Within DFT (r2SCAN), La$_{2}$Rh$_{3}$Ga$_{5}$ [Ibam] is found to have a density ρ of 8.21 g cm⁻³, an energy relative to competing phases of -3 meV atom⁻¹, a cohesive energy of 4.70 eV per atom and a N(E$_{F}$) of 0.46 per eV per atom.
CaLaHg6 [P-6m2] was studied in DFT (r2SCAN), where its density ρ equals 11.32 g cm⁻³, its energy relative to competing phases equals 11 meV atom⁻¹, its cohesive energy equals 1.56 eV per atom and its N(E$_{F}$) equals 0.66 per eV per atom.
Within DFT (r2SCAN), LaAg$_{2}$Al$_{3}$ [P6/mmm] is found to have a density ρ of 6.06 g cm⁻³, an energy relative to competing phases of -13 meV atom⁻¹ and a N(E$_{F}$) of 0.29 per eV per atom.
Within r2SCAN+rVV10, KNbCl$_{6}$ (potassium hexachloroniobate(V)) [F$\bar{4}$3m] is found to have a density ρ of 2.46 g cm⁻³, an energy relative to competing phases of 23 meV atom⁻¹ and a cohesive energy of 3.72 eV per atom.